Simulation summary

Compound  Symmetry  Method  Result
Sc3B5C  P-62m  r²SCAN+rVV10  incompressibility 211 GPa
ThSb2  P4/nmm  r2SCAN  ΔHf -0.93 eV atom⁻¹
GdBiSc₂O₆  Pmn2₁, no. 31  r²SCAN, quasi-harmonic to first order  mean linear thermal expansion coefficient at 300 K from r2SCAN 7.6 10⁻⁶/K; r²SCAN mean coefficient of linear thermal expansion (CLTE) between 300 and 1000 K 8.7 10⁻⁶/K; r2SCAN Grüneisen parameter γ at 300 K 1.37; thermal pressure coefficient αK_T at 300 K calculated with r²SCAN 3.61 MPa/K
(AsCl₄)(AsF₆)  P4/n, no. 85  r²SCAN+D4  ΔHf -1.67 eV atom⁻¹